DFT results

At the HSE level, lanthanum on the hafnium site paired with fluorine on the oxygen site in o-hafnium oxide (space group Pca2_1) (charge -1, spin 1/2, on the O site with 3 Hf at a mean 2.10 Å, about C1 symmetry, nucleus: O with 4 Hf at 2.12 to 2.22 Å, 2.12 Å from the atom with the most spin) (remark: this charge is never the stable one; the electron may be partly the host's own) shows a local p-channel spin population (PAW-sphere projection) of 0.025 electrons.
According to HSE, tantalum on the zirconium site paired with magnesium on the zirconium site in monoclinic zirconia (charge 0, spin 1/2, about C1 symmetry, nucleus: O with 1 Mg at 2.18 Å and 2 Zr at 2.20 to 2.26 Å, with the most spin) (remark: this charge is never the stable one) has a local p-channel spin population (PAW-sphere projection) of 0.690 electrons.